non-crystalline In–Ga–Zn oxide with [In]:[Ga]:[Zn] = 3:1:2, O atom (bonded to 1 In, 1 Ga and 2 Zn; 3.13 Å from the defect) at an O vacancy holding one H (charge +1; as H on metal; the missing O was bonded to 2 In and 2 Zn; nearest metals Zn at 1.9 Å, In at 2.1 Å, In at 2.9 Å, Zn at 3.1 Å and Ga at 3.1 Å) by HSE06 on r2SCAN geometries (remark: such values missed their lab check; a learned potential made the glass; the sign means little, as η is near 1) -> ¹⁷O quadrupolar coupling constant C_Q 3.47 MHz
hexagonal TaSi$_2$ (tantalum disilicide) (P6$_2$22), Au diffusion via vacancies, on Si's site, paired with a vacancy of Si by r²SCAN (remark: this method missed its lab check) -> E$_a$ for diffusion at constant c$_v$ 0.85 eV
Mo(110)-(2×1) with 0.5 ML of O in threefold hollow sites, C atom (bonded to 3 H and Al, and to Mo of the surface) of intact adsorbed AlMe3, coverage 0.89 per nm² by r2SCAN ΔSCF on r2SCAN+rVV10 geometries (remark: its lab check passed, but had no case like this; at best metastable, as a reacted form is lower) -> BE(C 1s) relative to the Fermi edge with single-line experimental calibration 283.35 eV
gaseous MoCl(CO)4, name: tetracarbonylchloromolybdenum by ωB97M-V without VV10//ωB97X-D3(BJ) (remark: not checked against measurements) -> rotationally averaged electronic polarisability in the static limit 18.5 Å³
gas-phase reaction V(SH)4 → V(SH)3 + SH by PBE0-D3(BJ) -> V-S internuclear distance to the outgoing ligand in the undissociated reactant 2.211 angstrom, total Wiberg-Mayer bond order to the leaving ligand 1.09, relaxed force constant of the bond that breaks 214 N/m, Σq_Bader over the atoms of the leaving ligand, reactant state -0.41 e, electronic dissociation energy to frozen fragments 274 kJ/mol
gaseous WF2Cl⁻, triplet, anion of: chlorodifluorotungsten by r2SCAN-D4//ωB97X-D3(BJ) -> ΔE$_{elec}$ (quintet − triplet) 0.07 eV
corundum (alumina), Br substitutional on O, net spin 0 μB at charge +1 and 1 μB at charge 0 by HSE (remark: one charge is never the lowest (negative U); one vibration describes it poorly; from an extrapolated curve; such values missed their lab check) -> Huang–Rhys factor S for relaxation in charge state 0 from the geometry of charge state +1 67
gas-phase reaction Zr(NiPr2)4 → Zr(NiPr2)3 + NiPr2 by PBE0-D3(BJ) -> Zr-N internuclear distance to the outgoing ligand in the undissociated reactant 2.088 angstrom, total Wiberg-Mayer bond order to the leaving ligand 0.91, relaxed force constant of the bond that breaks 245 N/m, Σq_Bader over the atoms of the leaving ligand, reactant state -0.61 e, electronic dissociation energy to frozen fragments 401 kJ/mol
amorphous oxide of In and Zn in the atomic ratio 1:1, O atom (bonded to 3 In and 1 Zn; 3.15 Å from the defect) at an O vacancy (charge 0; the missing O was bonded to 3 In and 1 Zn; nearest metals Zn at 1.8 Å, In at 2.0 Å, In at 2.5 Å, In at 2.7 Å and Zn at 2.8 Å) by r²SCAN (remark: not checked against measurements; a learned potential made the glass; with the core hole its sign may differ) -> initial-state O 1s core-level shift (CLS) from the mean O binding energy in the defect-free film 0.14 eV, change in the atom's initial-state O 1s binding energy on introducing the defect 0.02 eV
amorphous oxide of In and Zn in the atomic ratio 1:2, O atom (bonded to 2 In and 2 Zn; 2.65 Å from the defect) at interstitial H (charge -1; as H on metal; nearest metals Zn at 1.5 Å, In at 2.2 Å, Zn at 2.5 Å, In at 2.6 Å and Zn at 2.8 Å) by r²SCAN (remark: not checked against measurements; a learned potential made the glass; usually not the lowest form at this charge; includes a lasting rearrangement of the glass; without the cell's charged background, about 0.2 eV higher per unit of positive charge; with the core hole its sign may differ) -> initial-state O 1s core-level shift (CLS) from the mean O binding energy in the defect-free film 0.03 eV, change in the atom's initial-state O 1s binding energy on introducing the defect -0.09 eV
amorphous oxide of In and Ga in the atomic ratio 1:5, O atom (neighbours Ga at 1.85 Å (which has 4 O), Ga at 1.89 Å (3 O), Ga at 1.96 Å (6 O); 3.03 Å from the defect) at an O vacancy (charge +1; the missing O was bonded to 3 Ga; nearest metals Ga at 1.6 Å, Ga at 1.8 Å, Ga at 2.1 Å, Ga at 3.2 Å and Ga at 3.9 Å) by LAK on r2SCAN geometries (remark: not checked against measurements; a learned potential made the glass; this form is never the stable one in HSE06) -> ¹⁷O isotropic hyperfine coupling constant -44.1 MHz, smallest-magnitude principal value of the ¹⁷O hyperfine tensor -31.6 MHz, ¹⁷O hyperfine principal value (intermediate in magnitude) -31.6 MHz, largest-magnitude principal value of the ¹⁷O hyperfine tensor -69.0 MHz
W/a-Al$_2$O$_3$/W junction with (110)-oriented electrodes, Al atom (bonded to 3 O at 1.81 to 2.02 Å and 1 W at 2.69 Å; 2.6 Å into the amorphous Al2O3 from the electrode's outer plane) in a stack by LAK ΔSCF on r2SCAN geometries (remark: atoms' shifts narrowly missed their lab check; one small model of the interface; the stack has a lower, rebuilt form; the shift's zero is unsure by a few tenths of an eV; the frozen core made Al's shifts 12% off in test molecules) -> E$_B$ − ⟨E$_B$⟩ for Al 2p (average taken in amorphous Al$_2$O$_3$, 3–5.5 Å from the metal) -1.66 eV
formation of AlH(CH$_2$)(CH$_3$) and H$_2$ from AlH(CH$_3$)$_2$ and a free H atom via gas-phase abstraction by ωB97X-D3(BJ) -> ΔS$_{rxn}$ at 298 K and 1 bar 12.9 J/(mol K), vibrational zero-point term in Δ$_r$H -5.6 kJ/mol
reaction Ir(acac)(CO)2(g) + 6 O2(g) → Ir(s) + 7 CO2(g) + 3/2 H2(g) + 2 H2O(g), acac: acetylacetonate by RPBE//rev-vdW-DF2 (remark: this method missed its lab check, putting depositions too far uphill) -> reaction energy (electronic) -24.57 eV, reaction free energy ΔG(T = 200 °C, p$_i$ = 1 bar for each gas) -26.62 eV, reaction free energy ΔG(T = 300 °C, p$_i$ = 1 bar for each gas) -27.02 eV, reaction free energy ΔG(T = 400 °C, p$_i$ = 1 bar for each gas) -27.41 eV
orthorhombic NiSi (nickel monosilicide) (Pnma), free-standing 0.77 nm thick (100) film, 12 atomic layers, both faces Si-terminated and cut 0.87 Å above the next Ni layer, with 5.4 Cl atoms/nm² adsorbed in an ordered layer on the top face by r²SCAN (remark: not checked against measurements) -> E$_{ads}$ per Cl atom (vs. ½ Cl$_2$, negative = exothermic, ZPE excluded) -2.33 eV
non-crystalline In–Ga–Zn oxide with [In]:[Ga]:[Zn] = 1:3:6, O atom (bonded to 2 In and 2 Zn; 2.83 Å from the defect) at an O vacancy (charge +2; the missing O was bonded to 4 Zn; nearest metals Zn at 2.2 Å, Zn at 2.3 Å, Zn at 2.5 Å, Zn at 2.6 Å and Zn at 2.7 Å) by r²SCAN (remark: such values missed their lab check; a learned potential made the glass) -> ¹⁷O quadrupolar coupling constant C_Q 2.54 MHz, EFG asymmetry parameter η 0.87